Calculated properties

r²SCAN run on rhombohedral barium titanate, +1.6% biaxial strain in the (11-20) plane finished: lowest optical phonon frequency at Γ (imaginary shown as negative) = 153.2 cm-1, orientationally averaged electronic relative permittivity εr,∞ = 5.054, static refractive index n(0) averaged over directions = 2.248 [experiment: unstrained BaTiO3 (P4mm): electronic permittivity 5.4, refractive index 2.4 (average index)]